Relaxed structures from a DFT study of a Si vacancy near the interface of Al2O3 on 4H-SiC(0001)

They can include metastable forms and reference structures, such as a clean host or a free molecule. Learned potentials proposed many of the starting structures, and made any amorphous part.

A periodic cell (Al100C150H8O162Si149), relaxed in HSE06:
569
Lattice="10.6706 11.0892 0 -11.5242 11.0892 0 0.2194 0.2714 24.2736" pbc="T T T"
C -3.362 11.892 0.134
C 7.727 11.883 0.116
C -0.747 3.125 0.197
C -3.776 3.766 0.202
C -4.621 6.674 0.225
C 0.376 8.305 0.175
C -5.536 9.642 0.196
C 5.507 9.612 0.196
C -1.213 14.197 0.234
C -4.203 14.818 0.227
C 3.851 15.554 0.188
C -0.027 19.32 0.21
C 0.031 0.103 0.282
C 4.383 4.562 0.316
C 1.346 5.353 0.317
C -7.686 7.541 0.286
C -2.467 8.942 0.272
C -8.533 10.511 0.276
C -0.416 11.225 0.308
C -6.347 12.637 0.344
C 4.735 12.636 0.328
C -2.921 19.97 0.252
C 2.246 2.409 0.373
C -1.635 6.016 0.41
C 2.538 10.604 0.355
C 1.769 13.484 0.383
C 0.843 16.359 0.374
C -2.098 17.069 0.445
C -5.198 17.637 0.36
Si -2.483 2.536 0.776
Si -6.368 6.215 0.777
Si 1.666 7.15 0.762
Si 6.805 8.331 0.803
Si -4.233 8.421 0.809
Si -5.055 11.373 0.817
Si 6.028 11.358 0.81
Si -2.924 13.613 0.803
Si 5.184 14.386 0.845
Si 0.477 1.87 0.86
Si -3.365 5.47 0.897
Si -7.199 9.236 0.915
Si 3.83 9.304 0.861
Si -10.243 9.918 0.888
Si 0.824 9.979 0.922
Si -2.129 10.704 0.881
Si 8.969 10.666 0.854
Si 0.015 12.969 0.888
Si -5.893 14.408 0.915
Si -3.841 16.514 0.945
Si 1.252 18.133 0.87
Si 2.692 4.143 0.991
Si -0.359 4.799 1.028
Si -1.221 7.742 0.981
Si -8.03 12.197 0.991
Si 3.047 12.251 1.023
Si 2.195 15.189 1.009
Si -1.647 18.787 0.993
C 5.176 5.752 1.059
Si -0.838 15.852 1.068
C 4.8 6.153 2.566
C -2.494 2.531 2.706
C -6.365 6.239 2.712
C 1.782 7.009 2.668
C -4.2 8.445 2.724
C 6.891 8.435 2.709
C 3.868 9.177 2.711
C 9.01 10.669 2.749
C -5.058 11.386 2.737
C 6.035 11.388 2.717
C -2.922 13.611 2.738
C 5.179 14.374 2.749
C 0.49 1.814 2.758
C 2.616 4.043 2.833
C -3.362 5.483 2.78
C -1.215 7.725 2.831
C -7.216 9.218 2.787
C -10.192 9.935 2.778
C 0.9 9.948 2.793
C -2.085 10.677 2.773
C -8.057 12.157 2.833
C 0.062 12.909 2.783
C -5.909 14.332 2.796
C -3.774 16.551 2.817
C 1.315 18.072 2.777
C -1.654 18.803 2.846
C -0.369 4.761 2.854
C 3.045 12.171 2.851
C 2.19 15.132 2.855
C -0.805 15.84 2.896
Si 3.093 5.78 3.332
Si 5.172 7.896 3.287
Si -1.228 1.307 3.376
Si 0.918 3.525 3.437
Si -2.093 4.247 3.41
Si -5.078 5.011 3.386
Si 0.081 6.498 3.409
Si -2.938 7.214 3.403
Si -5.919 7.961 3.365
Si -8.919 8.704 3.416
Si 2.181 8.703 3.39
Si -0.808 9.456 3.426
Si -3.789 10.167 3.388
Si 7.306 10.156 3.367
Si -6.758 10.923 3.419
Si 4.339 10.903 3.383
Si -9.771 11.657 3.411
Si 1.324 11.67 3.429
Si -1.656 12.401 3.404
Si -4.627 13.11 3.385
Si 6.466 13.125 3.354
Si -7.608 13.888 3.433
Si 3.49 13.901 3.447
Si -2.523 15.323 3.446
Si -5.491 16.066 3.37
Si 2.615 16.866 3.421
Si -3.371 18.286 3.408
Si -1.233 20.535 3.415
Si 0.484 14.615 3.467
Si -0.374 17.578 3.465
C 3.062 5.756 5.25
C 5.173 7.933 5.219
C -1.227 1.306 5.279
C 0.915 3.516 5.313
C -2.085 4.252 5.298
C -5.074 5.006 5.284
C 0.076 6.483 5.294
C -2.934 7.215 5.292
C -5.921 7.956 5.274
C -8.91 8.695 5.309
C 2.189 8.693 5.278
C -0.799 9.446 5.306
C -3.786 10.165 5.285
C 7.308 10.163 5.266
C -6.77 10.914 5.305
C 4.326 10.898 5.274
C -9.766 11.651 5.301
C 1.334 11.654 5.31
C -1.648 12.395 5.302
C -4.632 13.115 5.289
C 6.457 13.124 5.263
C -7.62 13.873 5.315
C 3.48 13.878 5.324
C 0.49 14.606 5.342
C -2.509 15.333 5.33
C -5.49 16.079 5.288
C 2.618 16.842 5.313
C -0.369 17.568 5.34
C -3.366 18.301 5.299
C -1.227 20.533 5.303
Si 0.481 1.791 5.923
Si 2.627 4.026 5.907
Si -0.369 4.751 5.917
Si -3.363 5.491 5.914
Si -6.345 6.239 5.925
Si 4.763 6.224 5.897
Si 1.781 6.967 5.911
Si -1.222 7.713 5.91
Si -4.217 8.446 5.916
Si 6.872 8.439 5.893
Si -7.199 9.187 5.924
Si 3.904 9.169 5.891
Si -10.19 9.926 5.928
Si 0.912 9.924 5.92
Si -2.085 10.671 5.92
Si 9.01 10.669 5.908
Si -5.062 11.397 5.92
Si 6.033 11.394 5.896
Si -8.055 12.146 5.921
Si 3.048 12.141 5.915
Si 0.056 12.881 5.941
Si -2.939 13.614 5.936
Si 8.156 13.617 5.911
Si -5.904 14.363 5.916
Si 5.192 14.368 5.917
Si 2.197 15.112 5.944
Si -3.793 16.574 5.923
Si -1.66 18.805 5.927
Si -0.801 15.838 5.951
Si 1.336 18.063 5.95
C 0.484 1.786 7.807
C 2.622 4.016 7.8
C -0.374 4.747 7.803
C -3.356 5.494 7.797
C 4.753 6.231 7.793
C 1.769 6.955 7.799
C -1.224 7.711 7.788
C -4.221 8.443 7.803
C 6.869 8.444 7.787
C -7.204 9.184 7.82
C 3.896 9.179 7.791
C 0.917 9.912 7.802
C -2.085 10.668 7.803
C 9.008 10.669 7.795
C -5.072 11.392 7.803
C 6.02 11.394 7.785
C -8.055 12.142 7.804
C 3.046 12.141 7.799
C 0.062 12.875 7.822
C -2.944 13.614 7.823
C 8.148 13.617 7.802
C -5.905 14.363 7.806
C 5.191 14.368 7.805
C 2.195 15.103 7.829
C -0.8 15.835 7.833
C -3.781 16.584 7.807
C 4.326 17.322 7.815
C 1.336 18.049 7.835
C -1.657 18.805 7.805
C 0.485 21.004 7.813
Si -0.811 3.012 8.418
Si 1.336 5.232 8.439
Si -1.651 5.993 8.429
Si -4.632 6.718 8.449
Si 3.472 7.456 8.432
Si 0.483 8.182 8.428
Si -2.513 8.938 8.427
Si 8.575 8.94 8.427
Si 5.598 9.67 8.442
Si -8.485 10.424 8.45
Si 2.62 10.419 8.434
Si -0.367 11.14 8.427
Si -3.378 11.886 8.441
Si 7.715 11.887 8.427
Si -6.343 12.637 8.42
Si 4.756 12.638 8.418
Si -9.327 13.378 8.43
Si 1.773 13.374 8.445
Si -1.234 14.101 8.439
Si 6.891 14.875 8.45
Si -7.19 15.593 8.423
Si 3.907 15.595 8.442
Si -2.081 17.085 8.448
Si -5.062 17.807 8.439
Si -0.799 22.231 8.427
Si -5.495 9.671 8.458
Si -4.204 14.875 8.455
Si 0.907 16.323 8.469
Si 3.042 18.55 8.457
Si 0.048 19.279 8.453
C -0.827 2.992 10.298
C 1.329 5.21 10.348
C -1.637 6.006 10.301
C -4.628 6.712 10.332
C 3.457 7.452 10.331
C 0.488 8.168 10.321
C -2.519 8.944 10.304
C 8.569 8.946 10.306
C 2.615 10.432 10.34
C -0.363 11.124 10.308
C -3.399 11.878 10.338
C 7.689 11.878 10.326
C -6.344 12.648 10.292
C 4.752 12.649 10.292
C -9.323 13.379 10.342
C -1.246 14.083 10.317
C -7.19 15.585 10.32
C 3.907 15.586 10.339
C -2.066 17.099 10.322
C -5.06 17.804 10.323
C 0.054 19.264 10.348
C -0.797 22.214 10.312
C -5.506 9.665 10.363
C 5.584 9.663 10.352
C -8.487 10.434 10.356
C 1.777 13.378 10.357
C -4.193 14.895 10.373
C 6.898 14.894 10.37
C 0.901 16.302 10.379
C 3.031 18.543 10.354
Si 0.476 1.772 10.886
Si 2.631 4.011 10.929
Si -0.409 4.728 10.926
Si 4.765 6.229 10.925
Si 1.756 6.926 10.944
Si -1.234 7.728 10.938
Si 3.877 9.172 10.942
Si 0.913 9.885 10.93
Si -2.091 10.66 10.896
Si 8.996 10.662 10.895
Si -8.033 12.165 10.949
Si 0.052 12.857 10.896
Si -2.959 13.599 10.899
Si 8.13 13.597 10.89
Si -5.894 14.363 10.908
Si 5.198 14.361 10.923
Si 4.342 17.32 10.943
Si -3.308 5.552 11.024
Si -4.217 8.429 10.987
Si 6.871 8.429 10.986
Si -7.215 9.178 10.954
Si -5.116 11.394 10.976
Si 5.974 11.389 10.973
Si 3.065 12.16 10.951
Si 2.204 15.101 10.952
Si -0.84 15.82 10.953
Si -3.743 16.646 11.03
Si 1.326 18.022 10.969
Si -1.671 18.822 10.959
Si 0.48 20.981 10.956
H 0.5 1.732 12.362
H 4.732 6.205 12.415
H 0.072 12.808 12.372
H 4.318 17.293 12.433
O -0.531 4.64 12.508
O -2.001 10.731 12.533
O 9.064 10.732 12.531
O -0.972 15.734 12.535
O 2.793 4.02 12.611
O 1.839 6.877 12.606
O -1.343 7.899 12.591
O -4.175 8.295 12.585
O 6.898 8.302 12.585
O -7.327 9.275 12.603
O 3.745 9.263 12.599
O 0.896 9.683 12.57
O 5.744 11.438 12.607
O -5.339 11.462 12.611
O 3.203 12.247 12.632
O -7.888 12.259 12.629
O -3.061 13.526 12.565
O 8.011 13.527 12.557
O -5.896 14.283 12.582
O 5.185 14.271 12.6
O 2.362 15.106 12.637
O 1.399 17.979 12.63
O -1.794 18.997 12.613
O 0.46 20.784 12.603
O -3.1 5.719 12.651
O -3.56 16.828 12.655
Al -2.975 7.425 13.535
Al -6.852 10.84 13.472
Al 4.236 10.837 13.475
Al -7.473 14 13.528
Al -3.443 18.506 13.549
Al -1.736 4.058 13.644
Al 2.025 8.48 13.635
Al 3.602 13.981 13.563
Al -0.929 9.433 13.653
Al -4.612 13.421 13.732
Al -2.149 15.134 13.688
Al 1.567 19.564 13.676
Al -1.401 20.514 13.69
Al -1.949 12.108 13.76
Al 9.118 12.114 13.751
Al 6.469 13.433 13.751
Al 2.553 5.393 13.924
Al 2.119 16.472 13.959
O -0.775 2.585 14.139
O -1.183 13.669 14.182
O -0.616 11.093 14.424
O 10.429 11.089 14.433
O -3.364 3.758 14.578
O -2.385 8.896 14.599
O -8.39 10.097 14.601
O 2.721 10.123 14.603
O -3.562 12.096 14.597
O 7.514 12.102 14.608
O -6.387 13.027 14.625
O -3.783 14.835 14.58
O -2.861 19.979 14.624
O 3.937 4.371 14.714
O 2.876 7.055 14.71
O 0.483 8.767 14.724
O 4.694 13.018 14.656
O 2.424 18.134 14.737
O 3.485 15.438 14.76
O 0.033 19.876 14.781
Al -10.049 10.97 14.872
Al 1.087 10.998 14.906
O -9.542 12.682 14.91
O 1.607 12.706 14.933
O 1.269 4.5 14.952
O -1.325 5.182 15.033
O 0.832 15.593 14.982
Al 0.696 2.749 15.069
O -5.968 10.473 15.143
Al 0.293 13.835 15.107
O -1.762 16.259 15.084
O -3.445 6.812 15.225
O 5.116 10.488 15.166
O -3.892 17.881 15.248
Al -3.111 5.13 15.69
Al -3.572 16.193 15.73
Al -4.423 11.179 15.775
Al 6.673 11.171 15.796
Al 0.138 5.439 15.964
Al -0.292 16.539 15.998
Al -7.296 9.591 16.062
Al 3.791 9.591 16.076
Al -2.94 8.381 16.203
Al -6.793 12.438 16.233
Al -3.393 19.442 16.231
Al 4.289 12.387 16.262
Al -7.087 15.443 16.4
Al 2.816 7.128 16.468
Al 0.354 8.59 16.517
Al 3.976 15.41 16.453
Al 2.388 18.22 16.495
O 0.937 6.865 16.57
O -10.548 10.628 16.638
O 0.517 17.96 16.616
Al -0.078 19.688 16.617
O -0.159 2.379 16.659
O 0.595 10.595 16.653
O -0.514 13.411 16.7
O -6.591 7.979 16.815
O 4.506 8.012 16.834
O 2.26 8.823 16.812
O -5.305 15.436 16.755
O 5.754 15.422 16.78
O -8.808 8.855 16.863
O -3.744 10.003 16.884
O 7.331 9.99 16.919
O 5.954 12.442 16.918
O -5.134 12.459 16.893
O -7.641 11.096 17.025
O -1.379 8.487 17.132
O 3.47 11.038 17.117
O -7.496 13.832 17.12
O 3.248 5.506 17.234
O 3.588 13.775 17.182
O -1.846 19.527 17.169
O -2.219 5.053 17.299
O 2.793 16.58 17.287
O -2.668 16.112 17.351
Al 0.215 0.915 17.558
O 0.344 4.694 17.637
Al -0.153 11.944 17.61
O -3.817 7.441 17.691
Al -4.675 14.021 17.711
Al 6.401 14.015 17.7
O -0.096 15.764 17.654
O -4.275 18.507 17.727
Al -1.067 3.563 17.774
Al -9.19 10.426 17.85
Al -1.48 14.605 17.777
Al 1.917 10.244 17.96
O -2.993 13.672 18.101
O 8.084 13.72 18.106
Al -5.483 7.768 18.189
Al 5.601 7.797 18.209
Al -2.494 6.449 18.347
Al 1.891 5.141 18.397
O -9.701 12.159 18.373
Al 1.435 16.207 18.445
Al -2.956 17.511 18.39
O 9.621 11.257 18.549
O 1.442 11.99 18.497
O -1.44 11.172 18.561
Al 2.817 13.092 18.624
Al -8.268 13.175 18.568
O 0.119 20.105 18.644
Al -4.015 10.306 18.665
Al 7.12 10.321 18.706
O 0.562 9.094 18.757
O -5.589 9.473 18.868
Al -1.24 9.087 18.953
O 5.568 9.453 18.986
Al -1.653 20.091 18.999
O 2.369 3.536 19.187
O 1.908 14.562 19.213
O -0.494 2.665 19.295
O 2.856 9.504 19.338
O -0.897 13.672 19.27
O -1.302 7.231 19.37
O -8.434 9.984 19.353
Al -2.37 12.504 19.425
Al 8.712 12.57 19.418
O -5.396 14.544 19.363
O 5.699 14.525 19.368
O -5.746 6.453 19.51
O -4.171 11.886 19.546
O -6.946 12.265 19.485
O -1.793 18.291 19.459
O 1.805 6.446 19.627
O 5.237 6.519 19.565
O -2.956 9.289 19.592
O 8.183 9.306 19.634
O 6.916 11.912 19.575
O 4.115 12.152 19.612
Al -6.82 10.455 19.673
O 1.24 17.496 19.697
O -2.982 5.497 19.758
Al 4.275 10.355 19.776
O -3.519 16.614 19.806
Al 1.338 19.497 19.845
Al -4.64 5.102 19.945
Al 1.617 8.351 20.041
Al -5.166 16.2 19.994
Al 1.003 2.892 20.15
Al 0.546 13.928 20.187
Al -5.598 13.117 20.462
Al 5.492 13.125 20.468
O -7.736 8.12 20.612
Al -1.644 6.326 20.894
O -0.975 9.646 20.983
Al -2.218 17.395 20.985
O -1.344 20.77 20.992
Al 4.275 6.82 21.089
Al -6.676 6.895 21.056
O -10.017 12.505 21.083
O 1.099 12.477 21.098
O 0.714 4.283 21.177
O -1.876 12.176 21.201
O 9.162 12.223 21.211
O 0.218 15.29 21.223
Al 1.631 5.921 21.447
Al -2.663 9.189 21.394
Al 8.466 9.176 21.44
O -6.618 10.317 21.435
Al 1.033 16.923 21.444
O 2.797 7.715 21.456
O 4.32 10.037 21.537
Al -0.299 11.272 21.503
Al 10.714 11.355 21.493
O 0.924 20.154 21.529
O 3.487 5.309 21.581
O 0.014 7.022 21.612
O 1.268 9.505 21.577
O -7.025 13.612 21.644
O 4.004 13.658 21.628
O 2.987 16.573 21.611
O -2.814 7.395 21.698
O -4.647 5.149 21.782
O -5.369 7.881 21.846
O -4.278 13.417 21.774
O 6.787 13.445 21.792
O -5.17 16.178 21.831
O -0.589 17.948 21.753
O -3.442 18.485 21.76
O -1.813 4.758 22.005
O 5.443 7.775 22.038
Al -8.096 9.341 22.05
O 7.171 10.344 21.956
O -3.881 10.372 21.963
O -2.323 15.804 22.023
Al -8.501 12.567 22.135
Al 2.563 12.575 22.158
Al 2.82 9.305 22.411
Al -3.237 12.019 22.39
Al 7.801 12.02 22.384
Al -3.41 3.983 22.509
Al -0.113 8.662 22.499
Al 5.705 9.531 22.535
Al -5.387 9.601 22.509
Al -3.884 15.025 22.544
Al -0.477 19.643 22.532
Al -4.214 6.793 22.568
Al 3.524 15.187 22.634
Al -0.213 4.278 22.716
Al -7.42 15.159 22.703
Al -4.811 17.82 22.693
Al -0.725 15.361 22.764
O -8.355 10.985 23.045
O -7.548 8.095 23.148
O -1.827 9.165 23.143
O 2.75 11.041 23.137
O -11.177 11.366 23.145
O -2.229 20.213 23.13
O 2.698 2.865 23.194
O 1.232 5.373 23.2
O -0.118 11.425 23.174
O 2.191 13.95 23.203
O 0.78 16.397 23.235
H -6.134 12.899 23.524
H 4.915 12.906 23.509
H -1.383 6.34 23.595
H -1.832 17.388 23.63
O 3.258 8.309 24.224
